Computed values

Task: estimate the DFT-HSE06 result for Cr on Al's site in wurtzite AlN [P63mc] (charge -2, spin 5/2, about C3v symmetry, nucleus: Al with 4 N at 1.88 to 1.89 Å, 5.1 Å from the atom with the most spin) (remark: the isotropic part lacks core polarization).
Answer: isotropic hyperfine parameter a for ²⁷Al 2.56 MHz and ²⁷Al anisotropic hyperfine constant b (A∥ = a + 2b) 0.27 MHz